First-principles data

r²SCAN gives an O atom (neighbours Ga at 1.82 Å (which has 3 O), Ga at 1.82 Å (5 O), In at 2.54 Å (6 O); 2.67 Å from the defect) at an O vacancy holding one H (charge -1; as H on metal; the missing O was bonded to 1 In and 2 Ga; nearest metals Ga at 1.7 Å, Ga at 1.8 Å, In at 2.5 Å, Ga at 3.4 Å and Zn at 3.4 Å) in amorphous InGaZnO4 quenched at 270 K/ps (remark: such values missed their lab check; a learned potential made the glass; metals trap two of the electrons, and in HSE06 such forms are almost never as stable as charge +1; includes a lasting rearrangement of the glass; the sign means little, as η is near 1) a ¹⁷O C_Q of 3.98 MHz and a quadrupolar asymmetry parameter ηQ of 0.98.
transition-state theory on HSE06-D3(BJ)//r2SCAN+rVV10 gives the reaction O-H* + MoO2Cl2 → O-MoO2Cl* + HCl at a full inhibitor layer of hexamethyldisilazane (bound by SiMe3(NHSiMe3) + H* → SiC3H9* + SiC3H11N; 2.8 per nm²) on amorphous SiO2 surface with an OH density of 4.1 nm⁻² (1.45 nm² periodic slab, gas held at 10 Pa) (remark: not checked against measurements; one patch of a glass that a learned potential made; the slab has a lower form; with estimated vibrations) an Arrhenius activation energy of the reaction from the adsorbed state at 400 °C of 1.11 eV, a log k (base 10, k in s⁻¹) for the surface reaction from the adsorbed state at 400 °C of 3.1, a log10 kr (reverse reaction, kr in s⁻¹) at 400 °C of 7.6 and a log10 of the probability of reaction per gas-surface collision at 400 °C of -10.3.